Calculated properties

| Crystal | Space group | Case | Method | Result |
|---|---|---|---|---|
| Zr2GeC | R-3m | - | LDA | average DOS within approximately ±0.2 eV of the Fermi level 0.396 states/eV per atom; mean Fermi speed 5.232 10⁵ m/s |
| rock-salt HfN | Fm-3m | -2.4% uniaxial strain along [111] | HSE06 | average DOS within approximately ±0.2 eV of the Fermi level 0.250 states/eV per atom; mean Fermi speed 12.72 10⁵ m/s; ΔE vs. the undeformed cell 6.849 meV/atom; uniaxial stress σ (positive in tension) -8.353 GPa |